DFT results

Task: estimate the MACE-MPA-0 (machine-learned potential) result for the (110) surface of V2Ru2Ga (Cmcm) (8.9 Å film).
Answer: surface energy per unit area 2.45 J/m2

Q: What does r²SCAN give for the (010) Co4Ni surface (Immm, #71) (5.2 Å film) (remark: doubtful: it includes the strain energy of another functional's geometry)?
A: The surface energy per unit area is 2.49 J/m2.

Q: What does GGA-PBEsol give for the (110) NbAlC surface (P4/nmm, #129) (4.4 Å film)?
A: The surface energy per unit area is 1.53 J/m2.

Q: What does r²SCAN give for the (010) Ca2SnSe4 surface (Pbam, #55) (5.8 Å film)?
A: The surface energy per unit area is 0.64 J/m2.

Task: estimate the r²SCAN result for the (100) CaPdMnGe2 surface (I-4m2, #119) (6.2 Å film).
Answer: surface energy per unit area 1.24 J/m2

Task: estimate the HSE06 result for the (110) HC2N3 surface (Cmc21, #36) (7.7 Å film).
Answer: surface energy per unit area 0.36 J/m2

Task: estimate the GGA-PBEsol result for the (100) Mn2Pt5Zn surface (Pbam, #55) (10.9 Å film).
Answer: surface energy per unit area 2.37 J/m2

Q: What does GGA-PBEsol give for the (010) SrRhBi surface (P21/m, #11) (9.0 Å film)?
A: The surface energy per unit area is 0.93 J/m2.

Task: estimate the r2SCAN+SOC result for the (10-11) surface of BaMg2Ag2Ga2 (R-3m) (11.6 Å film) (remark: doubtful: it includes the strain energy of another functional's geometry).
Answer: surface energy per unit area 0.97 J/m2

Q: What does HSE06 give for the (010) Hf2Ti3Ge4 surface (P21/c, #14) (10.3 Å film) (remark: doubtful: it includes the strain energy of another functional's geometry)?
A: The surface energy per unit area is 2.24 J/m2.

Task: estimate the r2SCAN+SOC result for the (11-20) surface of La3Te2S (P-3m1) (8.6 Å film) (remark: doubtful: it includes the strain energy of another functional's geometry).
Answer: surface energy per unit area 0.82 J/m2

Task: estimate the AM05 result for the (100) surface of ScZrS (P4/nmm) (5.4 Å film) (remark: doubtful: it includes the strain energy of another functional's geometry).
Answer: surface energy per unit area 1.45 J/m2

Task: estimate the PET-OMat-S (machine-learned potential) result for the (010) NbW3Mo2 surface (Imma, #74) (9.5 Å film).
Answer: surface energy per unit area 3.61 J/m2

Q: What does r2SCAN+rVV10 give for the (110) surface of RuFeIrSi (F-43m) (4.2 Å film) (remark: doubtful: it includes the strain energy of another functional's geometry)?
A: The surface energy per unit area is 2.47 J/m2.

Q: What does HISS give for the (110) FrPbSb surface (C2/m, #12) (8.6 Å film) (remark: doubtful: it includes the strain energy of another functional's geometry)?
A: The surface energy per unit area is 0.26 J/m2.

Q: What does GGA-PBEsol give for the (110) TiTaMoCo surface (F-43m, #216) (4.3 Å film)?
A: The surface energy per unit area is 2.56 J/m2.